zirconium titanium silicide ZrTiSi2 in Pmn21, no. 31, (100) face, 7.4 Å thick | LDA | D(E) averaged from about 0.2 eV below to about 0.2 eV above EF 0.623 states/eV per atom
Hf2Ta2C3 in C2/m, (001) surface, 5.3 Å film | SCAN+rVV10 (remark: doubtful: it includes the strain energy of another functional's geometry) | specific surface energy 2.8 J m⁻²
intermetallic TiNb4 in I4/m, no. 87 | r²SCAN-L | calculated band gap 0.0 eV
HgTe in F-43m, Sb substituting for Hg, 25% Sb | r2SCAN (remark: doubtful: two programs disagree under PBEsol) | n(589 nm) 2.814 | optical constant k at λ = 589 nm 2.024
intermetallic Ca2MgPt2 (100) surface in Immm, no. 71, 6.4 Å thick | HSEsol | calculated band gap 0.0 eV
Nb4GeSe8 (001) surface in F-43m, no. 216, 5.2 Å thick | HSE12 | ionization potential 5.3 eV
intermetallic TaCo3 in I4/mmm, no. 139, Pd_Co (site 3 of 3), 1-in-24 replacement | r2SCAN (remark: doubtful: the cells may be in different spin or electronic states, so their differences needn't come from the stated change) | D(E) averaged from about 0.4 eV below to about 0.4 eV above EF 0.774 states/eV per atom | total spin moment ms of the cell 17.3 μB
A15 Ti3Ir | r2SCAN | D(E) averaged from about 0.4 eV below to about 0.4 eV above EF 1.236 states/eV per atom
intermetallic Nb2Pd (100) surface in Fmmm, no. 69, 7.2 Å thick | HISS+SOC (remark: doubtful: it includes the strain energy of another functional's geometry) | specific surface energy 2.5 J m⁻²
ScPdIn2 in C2/m, (110) surface, 6.7 Å film | r²SCAN+D3(BJ) | work function Φ 4.1 eV
intermetallic BaMgAg (100) surface in I4/mmm, no. 139, 9.4 Å thick | r²SCAN+SOC | specific surface energy 0.5 J m⁻²
HfW2O8 in P-3m1, sheet, 1 layer | LDA | ionization potential 8.9 eV